Calculated properties

r2SCAN+rVV10 predicts that monoclinic Sb2AsS2 in C2/m has a shear modulus of 22 GPa and a Young's modulus of 55 GPa.
PBEsol+DMFT at 600 K with a fixed double counting gives tetragonal Rh4Mn in I4/m a magnetic ions' share of the states at the poorer edge of the gap by DMFT, taken as 0 if there is no gap or a wide band sets it of 0.00 %.
r2SCAN predicts that the (100) surface of pyrite-type PtBi2 in Pa-3 has a work function of 4.27 eV.
HSE06 predicts that monoclinic MgNa4Si2Se6 in C2 has a calculated band gap of 3.75 eV. When it is measured, the band gap is 2.85 eV (monoclinic).
r2SCAN+rVV10 predicts that the (301) orthorhombic SbSeBr surface in Pnma has a surface energy of 0.22 J/m².
r2SCAN+U+rVV10 gives tetragonal V2CePbO8 in I-4m2 a magnetic moment of 0.00 μB per atom.
r2SCAN gives orthorhombic MnYGe2 in Pbam a density of 6.31 g/cm³, an energy above competing phases of 32 meV/atom, a cohesive energy of 4.37 eV/atom and a states at Fermi level of 0.37 per eV per atom.
r2SCAN gives trigonal AlFeNaH6 in P312 a density of 2.32 g/cm³, an energy above competing phases of -48 meV/atom and a cohesive energy of 2.80 eV/atom.
r2SCAN+DMFT at 600 K, paramagnetic predicts that orthorhombic MnK2S2 in Ibam has a largest instantaneous local moment along one axis by DMFT of 4.73 μB, a paramagnet's largest lasting local moment along one axis by DMFT of 4.69 μB and a gap of the paramagnet by DMFT of 3.12 eV.
r2SCAN predicts that monoclinic ordered Ta0.5Nb0.5O2 in C2/m has a mean voltage with Li down to 0.05 V of 0.81 V, a capacity for Li down to 0.05 V of 635 mAh/g and a change of volume with Li down to 0.05 V of 89 %.
r2SCAN predicts that HfWTc2 in Fm-3m has a calculated band gap of 0.00 eV.
r2SCAN predicts that the (01-12) surface of Zr2FeCo3 in R-3m has a work function of 3.86 eV.
r2SCAN gives Mg2O(SO4) in C2/m a shear modulus of 36 GPa and a Young's modulus of 91 GPa.
HSE06 gives rhombohedral ordered Mg0.8Zn0.2S in R3m a magnetic moment of 0.00 μB per atom.
r2SCAN+U+rVV10 predicts that orthorhombic V2SrO5 in Pmmn has a largest atomic moment of 0.71 μB, a magnetisation of 0.00 T and a lead of parallel spins over the best other order of -18 meV per magnetic atom.
r2SCAN gives austenite (Fe) a largest atomic moment of 2.93 μB, a magnetisation of 2.70 T, a size of the spin polarisation at Fermi level of 65.4 % and a lead of parallel spins over the best other order of 296 meV per magnetic atom. When Fe (Fm-3m) is measured, the ordered moment is 0.7 μB (fcc, for Fe, metastable fcc phase). When Fe (fcc, Fm-3m) is measured, the saturation moment per atom is 2.5 μB (film, metastable fcc, epitaxial, high-spin, lattice constant 3.65 A).